Sb_5 cluster on the clean Ti-terminated TiN(111) surface, energetically preferred flat adsorption geometry / DFT (PBEsol) (remark: includes a change of the slab's own moment; the slab's magnetism may be an artefact) / minimum Sb–Sb distance within the cluster: 3.11 Å / nearest-neighbour distance to surface Ti: 2.68 Å / net Bader charge of the cluster: -3.27 e / m_s of the cluster (Hirshfeld, net): 0.0 μ_B / E_adh (vs. isolated cluster at its as-adsorbed geometry, positive if bound): 19.28 eV
Pca2_1 ZrO2 (100) slab in vacuum (6 cation layers), 1 by 2 cell, nothing adsorbed on either side, c is the polar direction / LDA on r2SCAN+rVV10 geometries (remark: not checked against measurements) / surface energy γ (mean of both faces): 1.74 J/m2 / ΔE vs. bulk monoclinic (P21/c): 505.3 meV per cation / E_rel of the parent crystal (reference: bulk monoclinic P21/c): 40.1 meV per cation / absolute value of the vacuum-level discontinuity across the film: 0.00 eV
amorphous ternary oxide containing gallium and zinc in a mole ratio of 1 to 5, O atom (bonded to 1 Ga and 3 Zn; 3.06 Å from the defect) at an O vacancy (charge +2; the missing O was bonded to 4 Zn; nearest metals Zn at 2.1 Å, Zn at 2.3 Å, Zn at 2.3 Å, Zn at 2.4 Å and Zn at 2.9 Å) / r2SCAN meta-GGA (remark: not checked against measurements; a learned potential made the glass; without the cell's charged background, about 0.2 eV higher per unit of positive charge; with the core hole its sign may differ) / initial-state contribution to the O 1s binding energy shift from the average over O atoms in the defect-free film: 0.76 eV / initial-state ΔBE(O 1s) vs. the same atom without the defect: 0.27 eV
gaseous SiMe2(nBu), name: butyldimethylsilicon / ωB97M-V//ωB97X-D3(BJ) / Si 3p weight in the hole orbital created by vertical ionization: 64 % / H 1s weight in the hole orbital created by vertical ionization: 11 % / Si 3s weight in the hole orbital created by vertical ionization: 11 % / C 2p weight in the hole orbital created by vertical ionization: 9 % / root-mean-square (RMS) radius of the orbital from which the electron is removed in vertical ionization: 1.8 Å